TiSi2 (111) [Fddd] covered by TiAlN2 (001) [P4/mmm] [rock salt (100)] by r2SCAN+rVV10 => work of separation 1.90 J/m², shortest distance across the interface 1.93 Å, CPD -2.92 eV
Ba3GeO (010) [Pnma] covered by LaMg3 (100) [Fm-3m] by r2SCAN+rVV10 => shortest distance across the interface 2.09 Å, interfacial dipole shift 1.67 eV
ZnSe (001)–ErSb interface by r2SCAN with HSE06 band edges (remark: this method failed a lab check: a barrier's change between two contacts on one III–V crystal; this method failed a lab check: a barrier's change between two nitrides or other such compounds on Si or Ge; 4f levels left out) => Ec − EF at the interface 0.978 eV, EF − Ev at the interface 1.31 eV
P42/nmc ZrO2(001) on Fm-3m MnS(100) by r2SCAN+rVV10 => work of separation 1.50 J/m², shortest distance across the interface 2.04 Å, interfacial dipole shift 0.451 eV